Calculated properties

With PBE, we obtain for the (110) surface of B2 HfCo (space group Pm-3m) (13.4 Å film) a mean distance to the nearest neighbour of 2.650 Å, a distance between the film's outermost nuclei of 11.22 Å and a shortest distance between two atoms of 2.521 Å. With PBEsol, we obtain for a (001) slab of MgAg2 (thickness ≈ 10 Å, indexed as {0001} in the underlying hexagonal cell, Sn substituted for the outermost Ag) a mean distance to the nearest neighbour of 2.811 Å, a height between the outermost atoms of 7.782 Å and a distance from a replaced site to the nearest atom of the rest of the film of 2.887 Å. With PBE, we obtain for the (010) surface plane of orthorhombic bismuth sulfoiodide (space group Pnma) (6.2 Å thick film) a mean distance to the nearest neighbour of 2.727 Å, a distance between the film's outermost nuclei of 4.119 Å and a shortest distance between two atoms of 2.414 Å. With PBEsol, we obtain for the (110) surface plane of tetragonal InPb4Te5 (space group I4/mmm) (9.6 Å thick film) a mean distance to the nearest neighbour of 3.102 Å, a distance between the film's outermost nuclei of 6.446 Å and a shortest distance between two atoms of 2.963 Å. Calculations on the (001) surface of TiO2 (space group Pnma) (4.5 Å film) with r²SCAN yield a mean distance to the nearest neighbour of 1.855 Å, a distance between the film's outermost nuclei of 3.236 Å and a shortest distance between two atoms of 1.804 Å. Calculations on the (10-10) surface plane of hexagonal indium (space group P63/mmc) (8.6 Å thick film) with PBEsol yield a mean distance to the nearest neighbour of 3.272 Å, a distance between the film's outermost nuclei of 7.452 Å and a shortest distance between two atoms of 3.266 Å. Calculations on the (10-10) surface plane of rhombohedral Cs2ClI (space group R-3m) (10.1 Å thick film) with LDA yield a mean distance to the nearest neighbour of 3.346 Å, a distance between the film's outermost nuclei of 9.563 Å and a shortest distance between two atoms of 3.138 Å. Calculations on the (10-10) surface plane of hexagonal RhCo (space group P63/mmc) (4.5 Å thick film) with PBEsol yield a mean distance to the nearest neighbour of 2.454 Å, a distance between the film's outermost nuclei of 3.249 Å and a shortest distance between two atoms of 2.408 Å. Calculations on a (110) slab of magnesium silicon nitride (thickness ≈ 10 Å, indices referred to the ordered cell, Be substituted for the outermost Mg) with PBEsol yield a mean distance to the nearest neighbour of 1.764 Å, a height between the outermost atoms of 8.170 Å and a distance from a replaced site to the nearest atom of the rest of the film of 1.644 Å. With r²SCAN, we obtain for the (100) surface plane of tetragonal Li2PbGeS4 (space group I-42m) (9.7 Å thick film) a mean distance to the nearest neighbour of 2.365 Å, a distance between the film's outermost nuclei of 9.272 Å and a shortest distance between two atoms of 2.190 Å. Calculations on the (010) surface of Al4PAs3 (space group Cm) (6.0 Å film) with PBE yield a mean distance to the nearest neighbour of 2.415 Å, a distance between the film's outermost nuclei of 4.518 Å and a shortest distance between two atoms of 2.340 Å. Calculations on a two-dimensional crystal of trigonal PbTiCl3I3 (space group P3) (N = 2 layers) with PBE+D3(BJ) yield a mean distance to the nearest neighbour of 2.596 Å, a height between the outermost atoms of 9.204 Å and a mean spacing of the layers of 6.188 Å. With PBE, we obtain for cristobalite-type germanium dioxide (space group P41212) (remark: doubtful) a mean distance to the nearest neighbour of 1.765 Å and a mean distance from Ge to its 4 nearest neighbours of 1.767 Å. With PBE, we obtain for a two-dimensional crystal of In2AlGaSe4 a mean distance to the nearest neighbour of 2.540 Å, a height between the outermost atoms of 5.344 Å, a lattice constant a of 3.938 Å, a lattice constant b of 6.851 Å, a mean distance from Ga to its 4 nearest neighbours of 2.545 Å and a mean distance from Al to its 4 nearest neighbours of 2.499 Å. Calculations on the (001) surface plane of CrB-type niobium monoboride (space group Cmcm) (9.5 Å thick film) with PBEsol yield a mean distance to the nearest neighbour of 2.064 Å, a distance between the film's outermost nuclei of 7.746 Å and a shortest distance between two atoms of 1.769 Å. With rev-vdW-DF2, we obtain for a two-dimensional crystal of α-tin selenide (space group Pnma) (N = 2 layers) a mean distance to the nearest neighbour of 2.745 Å, a height between the outermost atoms of 8.745 Å and a mean spacing of the layers of 5.832 Å. Calculations on the (11-20) surface plane of hexagonal lithium phosphide (6.3 Å thick film) with PBE yield a mean distance to the nearest neighbour of 2.416 Å, a distance between the film's outermost nuclei of 4.195 Å and a shortest distance between two atoms of 2.338 Å. Calculations on a (101) slab of Sc2BiO4Br (thickness ≈ 7 Å, indices referred to the ordered cell, S substituted for the outermost O) with PBEsol yield a mean distance to the nearest neighbour of 2.120 Å, a height between the outermost atoms of 8.470 Å and a distance from a replaced site to the nearest atom of the rest of the film of 2.416 Å. Calculations on the (11-20) surface of O3-NaCoO2 (space group R-3m) (8.7 Å film) with r²SCAN yield a mean distance to the nearest neighbour of 1.974 Å, a distance between the film's outermost nuclei of 7.825 Å and a shortest distance between two atoms of 1.817 Å. Calculations on the (010) surface plane of orthorhombic Mg2Cu (space group Fddd) (8.9 Å thick film) with r²SCAN yield a mean distance to the nearest neighbour of 2.592 Å, a distance between the film's outermost nuclei of 8.180 Å and a shortest distance between two atoms of 2.493 Å. Calculations on the (100) surface plane of orthorhombic Pt2GaSb (space group Pmn21) (7.6 Å thick film) with PBEsol yield a mean distance to the nearest neighbour of 2.512 Å, a distance between the film's outermost nuclei of 6.370 Å and a shortest distance between two atoms of 2.465 Å. Calculations on the (11-20) surface of L11 NiCu (space group R-3m) (6.3 Å film) with PBE yield a mean distance to the nearest neighbour of 2.432 Å, a distance between the film's outermost nuclei of 5.011 Å and a shortest distance between two atoms of 2.371 Å. Calculations on a (010) slab of InAlN2 (thickness ≈ 12 Å, indices referred to the ordered cell, Ga substituted for the outermost In) with PBEsol yield a mean distance to the nearest neighbour of 1.914 Å, a height between the outermost atoms of 9.014 Å and a distance from a replaced site to the nearest atom of the rest of the film of 1.835 Å. Calculations on the (010) surface plane of monoclinic K2PbSiTe4 (space group C2/m) (6.3 Å thick film) with PBE yield a mean distance to the nearest neighbour of 2.899 Å, a distance between the film's outermost nuclei of 5.301 Å and a shortest distance between two atoms of 2.482 Å.